First-principles data

We ran vdW-DF2 on benzene adsorbed on bare Ru(0001) (coverage 0.99 × 10¹⁴ cm⁻², molecular state) and found that its shortest bond from adsorbate C to surface Ru is 2.35 Å.